| compound | symmetry | system | method | remark | result |
|---|---|---|---|---|---|
| HgMg3STe3 | P3m1 | - | r2SCAN+rVV10 | - | hole mass (harmonic mean over directions) 0.272 m_e |
| GeSi2 | P-3m1 | under biaxial strain of +1.5% in the (0001) plane | Tersoff (force field) | - | volume 21.3 Å³ per atom |
| Ba2Zn2SiIn | P-6m2 | - | r²SCAN | - | density 5.096 g/cm³; mean distance to the nearest neighbour 2.909 Å; lattice constant a 4.501 Å; lattice constant c 10.18 Å; mean distance from the In site to its 3 nearest neighbours 2.599 Å |
| VWRhPt | Pmmm | shear strain of +4.5% between the [100] and [001] directions | HSE06 | - | density of states within about 0.2 eV of the Fermi level 0.385 states/eV per atom; mean Fermi velocity 7.326 10⁵ m/s; energy relative to the unstrained cell 16.58 meV/atom; shear stress 8.336 GPa |
| Mn6Bi3Se2S | C2/m | - | r²SCAN | not the ground state | volume 21.8 Å³ per atom |
| MgYRh4 | F-43m | - | TM | - | volume 16.7 Å³ per atom |
| NbCoPd | Imm2 | - | PET-OMat-S (machine-learned potential) | doubtful | highest zone-centre vibration of the computed cell 215.6 cm⁻¹ |
| TaRu2Al | I-4m2 | - | MACE-MPA-0 (machine-learned potential) | - | lowest optical phonon at the zone centre (negative if imaginary) 91.53 cm⁻¹ |
| Be2Hg2ZnS5 | I-4m2 | -2.4% uniaxial strain along [110] | r²SCAN | - | energy relative to the unstrained cell 2.019 meV/atom; uniaxial stress, positive in tension -1.343 GPa |
| BaMgBiH | P4/nmm | - | LDA | - | lowest optical phonon at the zone centre (negative if imaginary) 61.38 cm⁻¹ |
| D022 Pd3In | - | - | RPA@r2SCAN | - | energy of formation -0.52 eV per atom |
| Al2CO (aluminum monoxycarbide) | P-4m2 | - | mBJ | - | calculated band gap 2.10 eV |
| TiNb2VN4 | Pmm2 | - | HISS | - | density of states within about 0.2 eV of the Fermi level 0.263 states/eV per atom |
| HfSi (hafnium monosilicide) | P63/mmc | - | LDA | doubtful | mean Fermi velocity 5.017 10⁵ m/s |
| ScGaBi2S6 | Pm | - | WC | - | energy of formation -0.79 eV per atom |
| NbWSi2C4 | P3m1 | - | HSE06 | without LO-TO splitting | top optical phonon 839 cm⁻¹ |
| Ba2Ca2P2O | I4/mmm | - | PBEsol | - | lowest optical phonon at the zone centre (negative if imaginary) 71.17 cm⁻¹ |
| Mg5SSe4 | I4/mmm | under biaxial strain of +0.75% in the (001) plane | mBJ | - | calculated smallest direct gap 3.018 eV |
| ZrTe (zirconium monotelluride) | P4/nmm | - | PET-OMAD-S (machine-learned potential) | doubtful: it relaxed to a cell whose proportions differ from the given one's by over 8%; without LO-TO splitting | top optical phonon 195 cm⁻¹ |
| La3As2Se | Immm | same cell size and shape as La3As2S | HSE06 | - | density of states within about 0.2 eV of the Fermi level 0.238 states/eV per atom |
| Ru2NiAl3 | P-3m1 | +4.5% biaxial strain parallel to (0001), zero out-of-plane strain | SevenNet-0 (machine-learned potential) | - | energy relative to the unstrained cell 63.25 meV/atom; mean in-plane stress, positive in tension 15.48 GPa |
| Sn3Se4TeS | Cm | same cell size and shape as Pt3Se4TeS | r2SCAN+rVV10 | - | mean distance to the nearest neighbour 2.610 Å; mean distance from the Sn site to its 6 nearest neighbours 2.664 Å |
| NbIrTiAl | F-43m | same cell size and shape as NbIrCuAl | MN15-L | - | density of states within about 0.2 eV of the Fermi level 0.211 states/eV per atom; mean Fermi velocity 3.047 10⁵ m/s; spin polarisation near the Fermi level 84.38 %; largest spin moment on one atom 1.578 μB |
| alpha′-Ag3In | - | uniaxially strained by +0.5% along [111] | WC | doubtful: the k-mesh, or the interpolation on it, may be too coarse; without LO-TO splitting | top optical phonon 166 cm⁻¹ |